Compound & Case & Method & Remark & Result \\
\hline
amorphous InGaZnO4 of low density (5.24 g/cm³) & In atom (bonded to 5 O at 2.05 to 2.17 Å), defect-free, quenched sample 7 & HSE06 on r2SCAN geometries & such values missed their lab check, which had only other elements; a learned potential made the glass & indium-115 quadrupolar coupling C_Q 216 MHz \\
amorphous indium gallium zinc oxide with an atomic ratio of In:Ga:Zn = 4:2:3 & In atom (bonded to 5 O; to 6 O without the defect; 2.49 Å from the defect) at an O vacancy holding one H (charge -1; as H on metal; the missing O was bonded to 1 In, 1 Ga and 2 Zn; nearest metals Ga at 1.7 Å, Zn at 2.1 Å, In at 2.5 Å, Zn at 2.9 Å and Zn at 3.5 Å) & LAK on r2SCAN geometries & such values missed their lab check, which had only other elements; a learned potential made the glass; it may ionize in a larger cell; metals trap two of the electrons, and in HSE06 such forms are almost never as stable as charge +1 & indium-115 quadrupolar coupling C_Q 253 MHz \\
amorphous In-Ga-Zn oxide (In:Ga:Zn = 3:1:1) & In atom (bonded to 5 O; 3.54 Å from the defect) at an O vacancy (charge 0; the missing O was bonded to 2 In and 1 Zn; nearest metals In at 1.3 Å, In at 2.2 Å, Zn at 2.8 Å, Ga at 3.2 Å and In at 3.5 Å) & HSE06 on r2SCAN geometries & such values missed their lab check, which had only other elements; a learned potential made the glass; includes a lasting rearrangement of the glass & indium-115 quadrupolar coupling C_Q 265 MHz \\
amorphous indium gallium zinc oxide with an atomic ratio of In:Ga:Zn = 2:2:1 & In atom (bonded to 5 O; 3.88 Å from the defect) at interstitial H (charge +1; as a hydroxyl; nearest metals In at 2.6 Å, In at 2.8 Å, In at 2.9 Å, In at 3.0 Å and Ga at 3.1 Å) & DFT-r2SCAN & such values missed their lab check, which had only other elements; a learned potential made the glass & indium-115 quadrupolar coupling C_Q -204 MHz; electric field gradient asymmetry parameter 0.80 \\
amorphous indium gallium zinc oxide with an atomic ratio of In:Ga:Zn = 3:1:2 & In atom (bonded to 6 O at 2.10 to 2.43 Å), defect-free, melt-quenched sample 3 & DFT-r2SCAN & such values missed their lab check, which had only other elements; a learned potential made the glass; the sign means little, as η is near 1 & indium-115 quadrupolar coupling C_Q 208 MHz; electric field gradient asymmetry parameter 0.95 \\
In2O3 with an amorphous structure & In atom (bonded to 5 O at 2.02 to 2.60 Å), defect-free, melt-quenched sample 1 & DFT-r2SCAN & such values missed their lab check, which had only other elements; a learned potential made the glass; the sign means little, as η is near 1 & indium-115 quadrupolar coupling C_Q -315 MHz; electric field gradient asymmetry parameter 0.98 \\
amorphous In-Ga-Zn oxide (In:Ga:Zn = 5:1:3) & In atom (bonded to 5 O at 2.02 to 2.36 Å), defect-free, quenched sample 3 & HSE06 on r2SCAN geometries & such values missed their lab check, which had only other elements; a learned potential made the glass & indium-115 quadrupolar coupling C_Q 212 MHz \\
amorphous In-Zn oxide (In:Zn = 1:1) & In atom (bonded to 6 O at 2.12 to 2.30 Å), defect-free, quenched sample 4 & HSE06 on r2SCAN geometries & such values missed their lab check, which had only other elements; a learned potential made the glass & indium-115 quadrupolar coupling C_Q -146 MHz \\
a-InZnO (In:Zn = 2:1) & In atom (bonded to 5 O; 2.24 Å from the defect) at an O vacancy holding one H (charge +1; as H on metal; the missing O was bonded to 3 In and 1 Zn; nearest metals Zn at 2.2 Å, In at 2.2 Å, In at 2.3 Å, In at 2.3 Å and Zn at 3.4 Å) & LAK on r2SCAN geometries & such values missed their lab check, which had only other elements; a learned potential made the glass & indium-115 quadrupolar coupling C_Q -146 MHz \\
amorphous indium gallium zinc oxide with an atomic ratio of In:Ga:Zn = 3:2:1 & In atom (bonded to 6 O at 2.06 to 2.41 Å) (the higher in coupling of 2 such), defect-free, melt-quenched sample 2 & LAK on r2SCAN geometries & such values missed their lab check, which had only other elements; a learned potential made the glass & indium-115 quadrupolar coupling C_Q 268 MHz \\
amorphous indium gallium zinc oxide with an atomic ratio of In:Ga:Zn = 5:1:6 & In atom (bonded to 6 O; to 5 O without the defect; 3.07 Å from the defect) at interstitial H (charge -1; as a hydroxyl; nearest metals Zn at 2.1 Å, In at 2.4 Å, Zn at 2.5 Å, Zn at 2.6 Å and Zn at 2.9 Å) & DFT-r2SCAN & such values missed their lab check, which had only other elements; a learned potential made the glass; the structure isn't a minimum in HSE06; it may ionize in a larger cell; metals trap two of the electrons, and in HSE06 such forms are almost never as stable as charge +1; includes a lasting rearrangement of the glass & indium-115 quadrupolar coupling C_Q 108 MHz; electric field gradient asymmetry parameter 0.85 \\
amorphous indium gallium zinc oxide with an atomic ratio of In:Ga:Zn = 4:1:1 & In atom (bonded to 5 O; to 6 O without the defect; 2.83 Å from the defect) at an O vacancy holding one H (charge +1; as H on metal; the missing O was bonded to 3 In and 1 Ga; nearest metals In at 2.2 Å, In at 2.3 Å, Zn at 2.8 Å, In at 2.8 Å and Ga at 3.3 Å) & HSE06 on r2SCAN geometries & such values missed their lab check, which had only other elements; a learned potential made the glass & indium-115 quadrupolar coupling C_Q 145 MHz \\
amorphous indium gallium zinc oxide with an atomic ratio of In:Ga:Zn = 1:2:1 & In atom (bonded to 6 O at 2.08 to 2.37 Å), defect-free, melt-quenched sample 1 & HSE06 on r2SCAN geometries & such values missed their lab check, which had only other elements; a learned potential made the glass & indium-115 quadrupolar coupling C_Q 241 MHz \\
amorphous indium gallium zinc oxide with an atomic ratio of In:Ga:Zn = 1:1:2 & In atom (bonded to 6 O; 3.34 Å from the defect) at an O vacancy holding one H (charge +1; as H on metal; the missing O was bonded to 1 In, 1 Ga and 2 Zn; nearest metals Zn at 1.9 Å, Ga at 1.9 Å, In at 2.2 Å, Zn at 2.4 Å and In at 3.4 Å) & DFT-r2SCAN & such values missed their lab check, which had only other elements; a learned potential made the glass; the sign means little, as η is near 1 & indium-115 quadrupolar coupling C_Q 354 MHz; electric field gradient asymmetry parameter 0.92 \\
amorphous In-Ga-Zn oxide (In:Ga:Zn = 10:1:1) & In atom (bonded to 6 O at 2.11 to 2.26 Å), defect-free, quenched sample 2 & LAK on r2SCAN geometries & such values missed their lab check, which had only other elements; a learned potential made the glass & indium-115 quadrupolar coupling C_Q -119 MHz \\
a-InGaO (In:Ga = 1:2) & In atom (bonded to 6 O; 2.50 Å from the defect) at interstitial H (charge +1; as a hydroxyl; nearest metals Ga at 2.4 Å, In at 2.5 Å, Ga at 2.6 Å, In at 2.7 Å and Ga at 2.8 Å) & HSE06 on r2SCAN geometries & such values missed their lab check, which had only other elements; a learned potential made the glass & indium-115 quadrupolar coupling C_Q 137 MHz \\
a-InGaO (In:Ga = 1:5) & In atom (bonded to 5 O and 1 H; to 6 O without the defect; 1.98 Å from the defect) at an O vacancy holding one H (charge +1; as H on metal; the missing O was bonded to 1 In and 3 Ga; nearest metals Ga at 2.0 Å, In at 2.3 Å, Ga at 2.4 Å, Ga at 2.9 Å and In at 3.6 Å) & DFT-r2SCAN & such values missed their lab check, which had only other elements; a learned potential made the glass & indium-115 quadrupolar coupling C_Q 139 MHz; electric field gradient asymmetry parameter 0.63 \\
amorphous indium gallium zinc oxide with an atomic ratio of In:Ga:Zn = 2:1:1 & In atom (bonded to 5 O at 2.03 to 2.39 Å), defect-free, melt-quenched sample 6 & LAK on r2SCAN geometries & such values missed their lab check, which had only other elements; a learned potential made the glass & indium-115 quadrupolar coupling C_Q 180 MHz \\
a-InZnO (In:Zn = 5:1) & In atom (bonded to 6 O at 2.13 to 2.24 Å), defect-free, melt-quenched sample 1 & r2SCAN with semicore states & such values missed their lab check, which had only other elements; a learned potential made the glass & indium-115 quadrupolar coupling C_Q -172 MHz \\
a-InGaO (In:Ga = 2:1) & In atom (bonded to 6 O at 2.05 to 2.60 Å), defect-free, melt-quenched sample 2 & r2SCAN with semicore states & such values missed their lab check, which had only other elements; a learned potential made the glass & indium-115 quadrupolar coupling C_Q -374 MHz \\
a-InGaO (In:Ga = 3:1) & In atom (bonded to 6 O at 2.11 to 2.51 Å), defect-free, melt-quenched sample 1 & HSE06 on r2SCAN geometries & such values missed their lab check, which had only other elements; a learned potential made the glass & indium-115 quadrupolar coupling C_Q 265 MHz \\
amorphous indium gallium zinc oxide with an atomic ratio of In:Ga:Zn = 2:3:1 & In atom (bonded to 4 O; 2.96 Å from the defect) at an O vacancy (charge 0; the missing O was bonded to 2 In and 1 Ga; nearest metals In at 2.2 Å, In at 2.3 Å, Ga at 2.9 Å, In at 3.0 Å and Zn at 3.4 Å) & LAK on r2SCAN geometries & such values missed their lab check, which had only other elements; a learned potential made the glass; it may ionize in a larger cell & indium-115 quadrupolar coupling C_Q -193 MHz \\
amorphous In-Ga-Zn oxide (In:Ga:Zn = 1:3:2) & In atom (bonded to 6 O; 3.35 Å from the defect) at an O vacancy holding one H (charge -1; as H on metal; the missing O was bonded to 2 Ga and 1 Zn; nearest metals Zn at 1.9 Å, Ga at 2.0 Å, Ga at 2.7 Å, Ga at 3.2 Å and In at 3.4 Å) & DFT-r2SCAN & such values missed their lab check, which had only other elements; a learned potential made the glass; metals trap two of the electrons, and in HSE06 such forms are almost never as stable as charge +1 & indium-115 quadrupolar coupling C_Q 355 MHz; electric field gradient asymmetry parameter 0.40 \\
a-InGaO (In:Ga = 1:1) & In atom (bonded to 5 O and 1 H; to 6 O without the defect; 2.21 Å from the defect) at an O vacancy holding two H (charge 0; as two H on metals; the missing O was bonded to 2 In and 1 Ga; nearest metals Ga at 1.9 Å, In at 2.1 Å, In at 2.2 Å, Ga at 3.6 Å and In at 3.7 Å) & DFT-r2SCAN & such values missed their lab check, which had only other elements; a learned potential made the glass & indium-115 quadrupolar coupling C_Q 115 MHz; electric field gradient asymmetry parameter 0.63 \\